First-principles data

Task: estimate the RPBE//rev-vdW-DF2 result for the dissociation of (CH₃)₂NNH₂* into N(CH₃)₂* and NH₂* on Mo/N-terminated β-Mo₂N(001) (remark: not checked against measurements).
Answer: surface reaction energy ΔE, each adsorbate in its own cell -1.76 eV

Q: What does r2SCAN+rVV10 give for the reaction SiMe(NMe2)3 → SiMe(NMe2)2* + NMe2* (SiMe(NMe2)3 = tris(dimethylamino)(methyl)silane) on amorphous HfO2 with 6.7 OH per nm² (1.19 nm² cell) (remark: not checked against measurements; one patch of a glass that a learned potential made; other bonds change too)?
A: The reaction energy before product desorption, relative to the separated reactants is -1.02 eV.